1. CuAl in P-6m2, on the lattice of TiCu: PBE density of states N(E) averaged over approximately E_F ± 0.2 eV 0.296 states/eV per atom, ⟨v_F⟩ 9.344 10⁵ m/s
2. CdPdY in F-43m: PBEsol (remark: doubtful) density of states N(E) averaged over approximately E_F ± 0.2 eV 0.582 states/eV per atom
3. Sn4Ge7Si in P3m1, +0.8% biaxial strain in the (0001) plane: PBE density of states N(E) averaged over approximately E_F ± 0.4 eV 0.127 states/eV per atom
4. SnPb2S2Se in I4mm, +1.5% uniaxial strain along [100]: PBEsol unit cell dimension c 17.73 angstrom, crystallographic density D_x 7.165 g cm⁻³, average distance from each atom to its closest neighbor 2.890 angstrom, minimum first-shell coordination distance d_min of Se 2.973 angstrom, distance from Se to its farthest first-shell neighbor 3.050 angstrom, mean lateral strain ε_lat -0.482 %